Calculated properties

fluorite-type CoSi2 (space group Fm-3m) (+0.8% biaxial strain in the (001) plane) was studied in GFN1-xTB (tight binding), where its lowest optical-branch frequency at the BZ center (negative for an imaginary mode) equals 294.6 1/cm.